First-principles data

| Crystal | Case | Theory | Remark | Pt 4f7/2 BE (vs. EF, one-point calibration to experiment) [eV] | EB(Pt 4f7/2) − EB(substrate Pt 4f7/2) [eV] | Initial-state contribution to the Pt 4f7/2 core-level shift relative to the substrate peak [eV] | Pt 4f7/2 core-level shift from the substrate line (final-state part only) [eV] |
|---|---|---|---|---|---|---|---|
| O-covered Pt(111) (0.25 ML, fcc sites, 2×2) | surface Pt atom (bonded to 9 Pt, and to Ru of the adsorbate; 1.2 Å below the adsorbate-free surface's top heavy atom; one of 2 alike) beside the adsorbed product of the step RuCp2 → Ru(C5H5)* + C5H5*, coverage 0.94 per nm² | r2SCAN ΔSCF on r2SCAN+rVV10 geometries | its lab check passed, but had no case like this; the program warned about the relaxation's electronic state; the product may have lower forms | 70.93 | -0.13 | -0.29 | 0.16 |